compound; symmetry; method; calculated band gap [eV]
cubic zinc pyroarsenate (Zn2As2O7); Fd-3m, No. 227; GW (G0W0 from r2SCAN); 3.34